[DFT (PBEsol)] La2YSn in P4/mmm: elastic stiffness coefficient c33 = 86.15 GPa, elastic stiffness coefficient c44 = 43.30 GPa, νH = 0.247
[DFT (PBEsol)] BaNbRhAs2 in I-4m2, No. 119: elastic stiffness coefficient c33 = 89.06 GPa, elastic stiffness coefficient c44 = 24.14 GPa, νH = 0.367, vL (polycrystal) = 3.825 km/s, polycrystalline transverse sound velocity = 1.751 km/s, Debye temperature from elastic constants = 209.9 K
[DFT (PBEsol)] Zr6AlO in R-3, No. 148: elastic stiffness coefficient c33 = 208.1 GPa, elastic stiffness coefficient c44 = 34.28 GPa, νH = 0.342, vL (polycrystal) = 5.157 km/s, polycrystalline transverse sound velocity = 2.524 km/s, Debye temperature from elastic constants = 315.4 K
[DFT (PBEsol)] hR24-WB3 in R-3m: elastic stiffness coefficient c33 = 475.2 GPa, elastic stiffness coefficient c44 = 277.8 GPa, νH = 0.177, vL (polycrystal) = 7.978 km/s, polycrystalline transverse sound velocity = 4.997 km/s, Debye temperature from elastic constants = 785.7 K
[rVV10] Zr3NbS8 in R-3m, No. 166: elastic stiffness coefficient c33 = 43.16 GPa, elastic stiffness coefficient c44 = 4.77 GPa, νH = 0.293
[DFT (PBEsol)] Co2Sn3 in P6_3/mmc, No. 194: elastic stiffness coefficient c33 = 167.7 GPa, elastic stiffness coefficient c44 = 85.76 GPa, νH = 0.305, vL (polycrystal) = 4.666 km/s, polycrystalline transverse sound velocity = 2.470 km/s, Debye temperature from elastic constants = 313.5 K
[DFT (PBEsol)] Hf2N in P-3m1: elastic stiffness coefficient c33 = 361.6 GPa, elastic stiffness coefficient c44 = 64.42 GPa, νH = 0.289, vL (polycrystal) = 4.751 km/s, polycrystalline transverse sound velocity = 2.590 km/s, Debye temperature from elastic constants = 347.1 K
[hybrid DFT (HSE06)] yttrium platinum borocarbide in I4/mmm, No. 139: elastic stiffness coefficient c33 = 395.7 GPa, elastic stiffness coefficient c44 = 66.69 GPa, νH = 0.312
[DFT (PBEsol)] CaNi2SiAs in I4mm: elastic stiffness coefficient c33 = 185.5 GPa, elastic stiffness coefficient c44 = 65.25 GPa, νH = 0.282, vL (polycrystal) = 5.757 km/s, polycrystalline transverse sound velocity = 3.174 km/s, Debye temperature from elastic constants = 424.2 K
[DFT (r2SCAN)] MnFe4Co in P3m1: elastic stiffness coefficient c33 = 633.2 GPa, elastic stiffness coefficient c44 = 163.1 GPa, νH = 0.256, vL (polycrystal) = 7.726 km/s, polycrystalline transverse sound velocity = 4.423 km/s, Debye temperature from elastic constants = 680.0 K
[DFT (PBEsol)] RaBe2P2 in I4/mmm: elastic stiffness coefficient c33 = 121.3 GPa, elastic stiffness coefficient c44 = 54.81 GPa, νH = 0.199, vL (polycrystal) = 5.042 km/s, polycrystalline transverse sound velocity = 3.092 km/s, Debye temperature from elastic constants = 386.4 K
[DFT (PBEsol)] La2Pd6P in R-3m, No. 166: elastic stiffness coefficient c33 = 189.4 GPa, elastic stiffness coefficient c44 = 30.26 GPa, νH = 0.385, vL (polycrystal) = 4.311 km/s, polycrystalline transverse sound velocity = 1.862 km/s, Debye temperature from elastic constants = 239.2 K
[DFT (PBEsol)] Hf4SnC2Se in P-6m2, No. 187: elastic stiffness coefficient c33 = 295.4 GPa, elastic stiffness coefficient c44 = 121.5 GPa, νH = 0.227, vL (polycrystal) = 4.980 km/s, polycrystalline transverse sound velocity = 2.961 km/s, Debye temperature from elastic constants = 385.4 K
[DFT (PBEsol)] YSc2Al6 in P6/mmm, No. 191: elastic stiffness coefficient c33 = 121.2 GPa, elastic stiffness coefficient c44 = 77.21 GPa, νH = 0.183, vL (polycrystal) = 7.223 km/s, polycrystalline transverse sound velocity = 4.497 km/s, Debye temperature from elastic constants = 554.3 K
[GFN1-xTB (tight binding)] TiMoS4 in P-6m2, No. 187 (remark: doubtful: it relaxed to a cell whose proportions differ from the given one's by over 8%): elastic stiffness coefficient c33 = 81.59 GPa, elastic stiffness coefficient c44 = 3.42 GPa, νH = 0.349
[DFT (PBEsol)] ScZrInGa in P4mm, No. 99: elastic stiffness coefficient c33 = 143.2 GPa, elastic stiffness coefficient c44 = 71.11 GPa, νH = 0.278, vL (polycrystal) = 4.833 km/s, polycrystalline transverse sound velocity = 2.681 km/s, Debye temperature from elastic constants = 329.3 K
[DFT (PBEsol)] Y3As2Bi in P-3m1, No. 164: elastic stiffness coefficient c33 = 114.5 GPa, elastic stiffness coefficient c44 = 62.12 GPa, νH = 0.261, vL (polycrystal) = 4.415 km/s, polycrystalline transverse sound velocity = 2.510 km/s, Debye temperature from elastic constants = 281.3 K
[DFT (PBEsol)] Y8SnSb3Te4 in R-3m, No. 166: elastic stiffness coefficient c33 = 92.87 GPa, elastic stiffness coefficient c44 = 56.73 GPa, νH = 0.258
[DFT (PBEsol)] Ba2Zn6In in P-3m1: elastic stiffness coefficient c33 = 83.96 GPa, elastic stiffness coefficient c44 = 25.37 GPa, Γ-point frequency of the computational cell's topmost phonon branch = 159.7 cm⁻¹, νH = 0.346, vL (polycrystal) = 3.188 km/s, polycrystalline transverse sound velocity = 1.546 km/s
[DFT (PBEsol)] Hf2ZrNbN4 in P-6m2, No. 187: elastic stiffness coefficient c33 = 551.0 GPa, elastic stiffness coefficient c44 = 134.3 GPa, νH = 0.260, vL (polycrystal) = 6.782 km/s, polycrystalline transverse sound velocity = 3.864 km/s, Debye temperature from elastic constants = 570.7 K
[DFT (PBEsol)] TiTe4 in P4/mcc, No. 124: elastic stiffness coefficient c33 = 43.01 GPa, elastic stiffness coefficient c44 = 17.52 GPa, νH = 0.241, vL (polycrystal) = 3.155 km/s, polycrystalline transverse sound velocity = 1.844 km/s, Debye temperature from elastic constants = 201.2 K
[DFT (PBEsol)] Sc4SnC2Se in P-6m2: elastic stiffness coefficient c33 = 207.7 GPa, elastic stiffness coefficient c44 = 69.82 GPa, νH = 0.223, vL (polycrystal) = 6.447 km/s, polycrystalline transverse sound velocity = 3.848 km/s, Debye temperature from elastic constants = 494.1 K
[DFT (PBEsol)] CaRu4Sn6 in I-42m, No. 121: elastic stiffness coefficient c33 = 196.9 GPa, elastic stiffness coefficient c44 = 64.88 GPa, νH = 0.304, vL (polycrystal) = 4.858 km/s, polycrystalline transverse sound velocity = 2.580 km/s, Debye temperature from elastic constants = 311.7 K
[DFT (PBEsol)] Ti6AuAs2 in P-62m, No. 189: elastic stiffness coefficient c33 = 200.3 GPa, elastic stiffness coefficient c44 = 87.02 GPa, νH = 0.286, vL (polycrystal) = 5.840 km/s, polycrystalline transverse sound velocity = 3.196 km/s, Debye temperature from elastic constants = 419.9 K
[DFT (PBEsol)] Mo5Cr4 in I4/mmm: elastic stiffness coefficient c33 = 484.7 GPa, elastic stiffness coefficient c44 = 105.3 GPa, νH = 0.301
[DFT (PBEsol)] LaAuZn2In in I-4m2, No. 119: elastic stiffness coefficient c33 = 117.7 GPa, elastic stiffness coefficient c44 = 44.48 GPa, νH = 0.356, vL (polycrystal) = 3.621 km/s, polycrystalline transverse sound velocity = 1.713 km/s, Debye temperature from elastic constants = 208.7 K
[DFT (PBEsol)] V4AuAlC2 in P-6m2, No. 187: elastic stiffness coefficient c33 = 349.1 GPa, elastic stiffness coefficient c44 = 115.2 GPa, νH = 0.248, vL (polycrystal) = 6.787 km/s, polycrystalline transverse sound velocity = 3.930 km/s, Debye temperature from elastic constants = 568.8 K
[DFT (PBEsol)] Ir8Pd in I4/mmm, No. 139: elastic stiffness coefficient c33 = 594.8 GPa, elastic stiffness coefficient c44 = 241.1 GPa, νH = 0.261, vL (polycrystal) = 5.463 km/s, polycrystalline transverse sound velocity = 3.109 km/s, Debye temperature from elastic constants = 425.6 K
[DFT (PBEsol)] HfTe4 in P4/mcc, No. 124: elastic stiffness coefficient c33 = 55.29 GPa, elastic stiffness coefficient c44 = 17.46 GPa, νH = 0.176, vL (polycrystal) = 2.860 km/s, polycrystalline transverse sound velocity = 1.793 km/s, Debye temperature from elastic constants = 189.1 K
[DFT (PBEsol)] ZrMo2SiC4 in P3m1, No. 156: elastic stiffness coefficient c33 = 308.7 GPa, elastic stiffness coefficient c44 = 64.16 GPa, νH = 0.339, vL (polycrystal) = 7.159 km/s, polycrystalline transverse sound velocity = 3.537 km/s, Debye temperature from elastic constants = 507.2 K
[DFT (PBEsol)] Sc2InN in P6_3/mmc, No. 194: elastic stiffness coefficient c33 = 209.2 GPa, elastic stiffness coefficient c44 = 63.00 GPa, νH = 0.231, vL (polycrystal) = 6.110 km/s, polycrystalline transverse sound velocity = 3.616 km/s, Debye temperature from elastic constants = 466.3 K
[DFT (PBEsol)] Ti2TaGe2 in P4/mbm, No. 127: elastic stiffness coefficient c33 = 228.9 GPa, elastic stiffness coefficient c44 = 115.0 GPa, νH = 0.243, vL (polycrystal) = 5.823 km/s, polycrystalline transverse sound velocity = 3.394 km/s, Debye temperature from elastic constants = 447.8 K